Computed values

optB88-vdW//rev-vdW-DF2 run on bond-breaking step HCOOH* → CHOH* + oxygen adatom on molybdenum (110) with a preadsorbed CO density of 7.1 nm⁻², surface cell area 1.12 nm² (remark: not checked against measurements) finished: reaction energy (each species adsorbed separately) = -0.97 eV
RPBE//rev-vdW-DF2 run on the reaction SiI3CH2CHCH2* → SiI2CH2CHCH2* + I* on Co/Si-terminated CoSi2(110) (remark: not checked against measurements) finished: reaction energy (each species adsorbed separately) = -1.38 eV
r²SCAN+rVV10 run on fluorine-passivated Si0.5Ge0.5(100)-2×1 surface with a single F bonded to every dimer atom, etch step (*Si)GeF3 + *Ge-F → *Si + *Ge + GeF4(g) (GeF4 leaving, with a neighbour's F; once the site has reacted with 2 F2), at the Ge that starts bonded to F at 1.70, F at 1.76, F at 1.76, F at 2.27 and Si at 2.37 Å, whose 2.37 Å bond breaks, 1.22 nm² cell (remark: this method missed its lab check on desorption; may include the relief of strain in an etched pit; one random arrangement of the alloy) finished: reaction energy (to the separated products) = 1.77 eV, desorption energy of the gaseous product = 0.54 eV
optB88-vdW//rev-vdW-DF2 run on NH3* + F* → NH2* + HF* on Ti5Si3(0001) (Si/Ti termination) (remark: not checked against measurements; the program warned about an electronic state) finished: reaction energy (each species adsorbed separately) = 1.80 eV
optB88-vdW//rev-vdW-DF2 run on reaction Al(dmap)* → Al* + dmap* on Al/Cu-terminated θ-CuAl2(101), dmap: 1-dimethylamino-2-propoxide (remark: this method puts whole depositions too far uphill) finished: reaction energy (each species adsorbed separately) = 0.34 eV
PBE0-D3(BJ) on r²SCAN+rVV10 geometries run on non-crystalline TiO2, reaction Ti-O + CH3OH → Ti-OCH3 + H-O of one molecule with one Ti-O bond, attack on the Ti of an TiO5 unit at one 2.08 Å bond chosen for a low saddle point, leaving O shared by 2 Ti with a bridging angle of 143° (remark: the same calculation in r2SCAN+rVV10 missed its lab check on reaction energies; a learned potential made the glass; other bonds change too; the search is unsure in glasses with a metal; the attacked bond doesn't fully break) finished: reaction energy (from the free gas and the empty glass, negative if favourable) = -0.14 eV
PBE0-D3(BJ) on r²SCAN+rVV10 geometries run on non-crystalline GeSe, reaction Ge-Ge + HF → Ge-F + H-Ge of one molecule with one Ge-Ge bond, at one representative 2.53 Å bond, attacked Ge coordinated to 2 Se and 2 Ge, leaving Ge coordinated to 2 Se and 2 Ge at 95°, 108° and 139° to that bond (remark: the same calculation in r2SCAN+rVV10 missed its lab check on reaction energies; a learned potential made the glass; other bonds change too) finished: reaction energy (from the free gas and the empty glass, negative if favourable) = 0.54 eV
RPBE//rev-vdW-DF2 run on the reaction HCOOH* → CHOH* + O* on Ru(0001) precovered with 1.3 dmpd per nm², 1.59 nm² cell, dmpd: 2,4-dimethylpentadienyl (remark: not checked against measurements; an adsorbed state may be short-lived) finished: reaction energy (each species adsorbed separately) = 0.01 eV
rev-vdW-DF2 run on C2H5* + O* → CH3CH* + OH* on Rh(100) (remark: not checked against measurements) finished: reaction energy (each species adsorbed separately) = -0.35 eV
optB88-vdW//rev-vdW-DF2 run on CF2C(O)O(a) → CFC(O)O(a) + F(a) on the Ir(100) facet (remark: not checked against measurements) finished: reaction energy (each species adsorbed separately) = -0.62 eV
RPBE//r²SCAN+rVV10 run on MgF2 (110) surface, ligand transfer F* + HBr → Br* + HF, which hands Br to a top Mg atom (originally bonded to 5 F), 1.58 nm² surface cell (remark: not checked against measurements; the ligand ends on another atom) finished: reaction energy (from the separated reactants to the separated products) = 0.62 eV
RPBE//r²SCAN+rVV10 run on α-cristobalite SiO2(101) surface with 4.9 single silanol groups/nm², reaction O-H* + O-Ta(NMe2)4* → (O)2Ta(NMe2)3* + HNMe2 (later ligand exchange; following O-H* + Ta(NMe2)5 → O-Ta(NMe2)4* + HNMe2; the grafted Ta is bonded to one O of the surface), 1.63 nm² supercell (remark: not checked against measurements) finished: reaction energy (to the separated products) = -0.97 eV, reaction energy (to the separated products, at the best site found) = -0.99 eV, reaction energy (to the adsorbed products, before desorption) = -0.64 eV, desorption energy of the gaseous product = -0.33 eV